{"compound": "β-Si3N4(0001) with NH2 and NH coverages of 6.0 and 6.0 nm⁻²", "system": "band of the scissor of CH2 bonded to C and N (mixed with the antisymmetric deformation of CH3 bonded to C; the higher in wavenumber of 2 such; one mode per cell) at the reacting site before the step N-Hf(NH2)(NEtMe)2* + NH3 → N-Hf(NH2)2(NEtMe)* + HNEtMe (earlier: Hf(NEtMe)4 binds at N-H and loses NEtMe as HNEtMe, then NH3 replaces the grafted group's NEtMe with NH2, releasing HNEtMe), 1.5 nm² cell", "method": "PBEsol", "remark": "not checked against measurements; rough, from few k-points", "IR intensity per cell summed over both in-plane directions [km/mol]": 3.2}
{"compound": "amorphous Ga2O3", "system": "O atom (bonded to 3 Ga; 2.72 Å from the defect) at interstitial H (charge -1; as a hydroxyl; nearest metals Ga at 2.4 Å, Ga at 2.4 Å, Ga at 2.6 Å, Ga at 2.6 Å and Ga at 2.6 Å)", "method": "LAK on r2SCAN geometries", "remark": "such values missed their lab check; a learned potential made the glass; metals trap two of the electrons; includes a lasting rearrangement of the glass", "C_Q(¹⁷O) [MHz]": 5.03}
{"compound": "reactant complex (RC) of the protolysis In(CH3)(NH2)2(g) + NH3(g) → In(NH2)3(g) + CH4(g)", "system": "singlet", "method": "PW6B95-D3(BJ)//ωB97X-D3(BJ)", "remark": "not checked against measurements", "ΔH(298 K) relative to separated reactants [kJ mol⁻¹]": -58.8}
{"compound": "bare Ge(100), with buckled dimers (p(2×2))", "system": "surface Ge atom (bonded to 3 Ge, and to Si of the adsorbate; 0.3 Å below the adsorbate-free surface's top heavy atom; one of 3 alike) beside the adsorbed product of the step SiCl3* → SiCl2* + Cl* (earlier: Si2Cl6 dissociates at its bond to SiCl3; SiCl3 = trichlorosilyl), coverage 0.78 per nm²", "method": "HSE06 ΔSCF on r2SCAN+rVV10 geometries", "remark": "its lab check passed, but had no case like this; a 3p hole stands in for the 3d one; the product may have lower forms", "E_B(Ge 3d5/2) (adsorbate-free surface E_vac = 0, calibrated to one experimental line) [eV]": 33.82, "Ge 3d5/2 binding energy shift relative to the substrate peak [eV]": 0.00}
{"compound": "a-InGaZnO (In:Ga:Zn = 1:1:2)", "system": "O atom (bonded to 2 Ga and 1 Zn; 3.50 Å from the defect) at an O vacancy with one H 4.8 Å away (charge -1; as H on metal; the missing O was bonded to 1 In and 2 Zn; the metals nearest to the vacant site are In at 1.4 Å, Zn at 2.0 Å, Zn at 2.5 Å, Zn at 3.1 Å and Zn at 3.3 Å)", "method": "r2SCAN", "remark": "such values missed their lab check; a learned potential made the glass; metals trap two of the electrons, and in HSE06 such forms are almost never as stable as charge +1", "C_Q(¹⁷O) [MHz]": 4.43, "electric-field-gradient (EFG) asymmetry η": 0.48}
{"compound": "Ga-on-Hf substitutional defect near the amorphous HfO2/amorphous InGaZnO4 heterointerface", "system": "5.9 Å into the amorphous HfO2 from interface 2, at a site bonded to 7 O", "method": "HSE06", "remark": "one site in one model; involves a charge at which the stack's own anions bond to each other; this method missed its lab check", "defect level (+1/-1) above E_V of a-InGaZnO4 [eV]": 1.57, "thermodynamic transition level (+1/-1), energy below the conduction band minimum of amorphous InGaZnO4 [eV]": 1.06, "defect level (+1/-1) above E_V of a-HfO2 [eV]": 1.19, "thermodynamic transition level (+1/-1), energy below the conduction band minimum of amorphous HfO2 [eV]": 4.36}
{"compound": "α-Ga2O3 (R-3c) with H/(H+O) = 2.08% (1.3×10²¹ cm⁻³)", "system": "periodic array of neutral dopants, at the undoped r2SCAN lattice, no spin-orbit coupling", "method": "r2SCAN", "remark": "not checked against measurements", "Fermi level referenced to the CBM in the charged, jellium-compensated undoped cell with as many conduction electrons [eV]": 1.284}
{"compound": "BAs (F-43m) at 3.12% Zn occupancy of the B site (1.1×10²¹ Zn atoms per cm³)", "system": "periodic array of neutral dopants, at the undoped r2SCAN lattice, no spin-orbit coupling", "method": "LAK on r2SCAN geometries", "remark": "the same calculation in HSE06 missed its lab check", "hole optical mass from rigid-band filling of the pure host to the same carrier concentration [m_0]": 0.357, "unscreened Drude plasma frequency of the pure host with equivalent rigid-band hole doping [eV]": 2.10}
{"compound": "amorphous Ga-Zn-O with Ga:Zn = 5:1", "system": "Ga atom (neighbours O at 1.79, 1.79, 1.88 and 1.95 Å; nearest metal Ga at 2.62 Å; 2.44 Å from the defect) at an O vacancy (charge +2; the missing O was bonded to 2 Ga and 1 Zn; nearest metals Zn at 2.1 Å, Ga at 2.4 Å, Ga at 2.6 Å, Ga at 2.9 Å and Ga at 3.2 Å)", "method": "LAK on r2SCAN geometries", "remark": "such values missed their lab check; a learned potential made the glass", "C_Q (e²qQ/h) of ⁷¹Ga [MHz]": 31.0, "electric-field-gradient (EFG) asymmetry η": 0.51}
{"compound": "α-AlF3(01-12) at its sixfold-coordinated site", "system": "reaction Al* + 3 F* + 2 H2(g) → Al vacancy + AlH2F(g) + 2 HF(g) at a top Al atom (originally bonded to 6 F), 1.92 nm² cell", "method": "HSE06-D3(BJ)//r2SCAN+rVV10", "remark": "r2SCAN+rVV10 missed its lab check on which materials etch", "overall ΔE per removed atom [eV]": 8.41}
{"compound": "Zn impurity at the Σ9 (221)[1-10] symmetric tilt grain boundary in face-centered cubic Rh", "system": "substituting for Rh 3.6 Å from the boundary plane, one solute atom per 0.87 nm²", "method": "r2SCAN", "remark": "this method missed its lab check", "ΔE_seg (bulk Rh substitutional reference, negative = exothermic segregation) [eV]": -0.09}
{"compound": "the gas-phase ligand exchange RuCl4 + Si2H6 → RuHCl3 + SiH3SiH2Cl", "method": "ωB97X-D3(BJ)", "remark": "a ground state's spin is unsure", "S(products) − S(reactants) at 298 K and 1 bar [J/(mol K)]": 25.0, "vibrational zero-point term in Δ_rH [kJ mol⁻¹]": 3.4}
{"compound": "WOF3I···AlFI2 product complex formed by gas-phase ligand exchange between WOF4 and AlI3", "system": "singlet", "method": "ωB97X-D3(BJ) (ωB97X-V for some structures)", "ΔS(298 K, 1 bar) relative to separated reactants [J/(mol K)]": -173.8}
{"compound": "SiO2(101) (α-cristobalite, 4.9 single silanols/nm²)", "system": "reaction Mg-O-H* + ZrCl4 → Mg-O-ZrCl3* + HCl (next cycle's ligand exchange; following O-H* + MgCp2 → O-Mg(C5H5)* + CpH and then O-Mg(C5H5)* + H2O → O-Mg(OH)* + CpH; the grafted Mg is bonded to two O and one OH of the surface), 1.63 nm² cell", "method": "r2SCAN+rVV10", "remark": "the reference surface relaxed to a lower form; the starting fragment isn't quite the equation's; the surface rearranged as it relaxed", "ε_HOMO of the starting slab relative to the vacuum level [eV]": -7.02, "lowest unoccupied energy level of the starting slab with respect to vacuum [eV]": -1.29, "position of the slab's highest filled level on the vacuum scale following the reaction and release of any volatile product [eV]": -7.53, "lowest unoccupied eigenvalue of the final-state slab (E_vac = 0, any gas-phase product removed) [eV]": -2.76}
{"compound": "MoC", "space_group": "P-6m2", "system": "Ir_Mo defect, rich limits set by the pure elements or spontaneous vacancies, ignoring other compounds", "method": "r2SCAN", "remark": "not checked against measurements", "dissolution energy of Ir from bulk Ir (Mo-rich) [eV]": 1.54, "dissolution energy of Ir from bulk Ir (C-rich) [eV]": 1.11}
{"compound": "rutile SnO2", "space_group": "P4_2/mnm", "system": "nearest-neighbor N_O–Zn_Sn pair, charge +2, spin 1/2, about C1 symmetry, nucleus: Sn with 6 O at 1.99 to 2.26 Å, 3.17 Å from the atom with the most spin", "method": "DD-PBE0 on HSE06 geometries", "remark": "the isotropic part lacks core polarization", "isotropic ¹¹⁹Sn hyperfine coupling constant A_iso [MHz]": -174, "A_dip(¹¹⁹Sn) (A∥ = A_iso + 2A_dip) [MHz]": -16.5}
{"compound": "gaseous GaCl(NH3)", "system": "name: amminechlorogallium", "method": "binary-encounter-Bethe (BEB) theory on G0W0 levels//ωB97X-D3(BJ)", "remark": "not checked against measurements", "electron impact energy at maximum σ_ion [eV]": 68}
{"compound": "fluorinated bixbyite In2O3(111), with 3.4 F per nm²", "system": "reaction In(CH3COO)2* + F* → In vacancy + InF(CH3COO)2(g) at a top In atom (originally bonded to 3 O and 3 F), 1.78 nm² cell", "method": "HSE06-D3(BJ)//r2SCAN+rVV10", "remark": "not checked against measurements; a state may be metastable", "energy change on desorption of the etch product [eV]": 5.48}
{"compound": "alpha-quartz GeO2", "space_group": "P3_121", "system": "Mg_Ge defect, charge -1, spin 1/2, about C2 symmetry, nucleus: Ge with 4 O at 1.74 to 1.76 Å, 1.74 Å from the atom with the most spin, mean of 2 alike", "method": "DD-PBE0 on HSE06 geometries", "C_Q(⁷³Ge) [MHz]": 19.7, "∫(ρ↑ − ρ↓) dV over the atom's Voronoi cell [electrons]": -0.006}
{"compound": "decomposition of adsorbed SiBrCH3 to adsorbed CH3 and adsorbed SiBr on the W(110) surface", "method": "RPBE//rev-vdW-DF2", "remark": "the path may rise further; only an estimate, as no saddle converged", "activation energy from the adsorbed reactant [eV]": 0.13}
{"compound": "α-Al2O3", "space_group": "R-3c", "system": "Ir on Al's site, charge +3, spin 3/2, about C3 symmetry, nucleus: Al with 6 O at 1.78 to 2.15 Å, 2.79 Å from the atom with the most spin", "method": "r2SCAN on HSE06 geometries", "remark": "the isotropic part lacks core polarization", "isotropic hyperfine parameter a for ²⁷Al [MHz]": -0.71, "²⁷Al anisotropic hyperfine constant b (A∥ = a + 2b) [MHz]": 0.70}
{"compound": "zircon-type HfSiO4", "system": "Zr_Si defect, with the pure elements as reservoirs", "method": "rev-vdW-DF2 with HSE06 band edges", "remark": "not converged with the cell's size; not checked against measurements", "formation energy (E_F = E_g/2) [eV]": 1.37, "most stable charge state with the Fermi level at midgap [e]": 0.00}
{"compound": "a-InGaZnO (In:Ga:Zn = 1:3:6)", "system": "O atom (bonded to 2 Ga and 1 Zn; 3.14 Å from the defect) at an O vacancy (charge 0; the missing O was bonded to 2 Ga and 1 Zn; nearest metals Ga at 1.5 Å, Ga at 1.6 Å, Zn at 2.4 Å, Ga at 3.3 Å and Zn at 3.5 Å)", "method": "r2SCAN", "remark": "such values missed their lab check; a learned potential made the glass", "C_Q(¹⁷O) [MHz]": 4.55, "electric-field-gradient (EFG) asymmetry η": 0.39}
{"compound": "w-Al0.86B0.14N(0001) parallel-plate capacitor (MoSi2(110) plates, shorted, V = 0)", "system": "8 cation planes thick, ordered alloy with zigzag chains of the rarer cation, tetragonal MoSi2 strained to fit the film, abrupt single-domain model, planes counted from the interface that the polarization points away from", "method": "r2SCAN+rVV10", "remark": "not checked against measurements; an electrode reconstructed", "average Bader charge of the cations in cation plane 1 [e]": 2.36, "average Bader charge of the cations in cation plane 2 [e]": 2.36, "average Bader charge of the cations in cation plane 3 [e]": 2.36, "average Bader charge of the cations in cation plane 4 [e]": 2.36, "average Bader charge of the cations in cation plane 5 [e]": 2.36, "average Bader charge of the cations in cation plane 6 [e]": 2.36}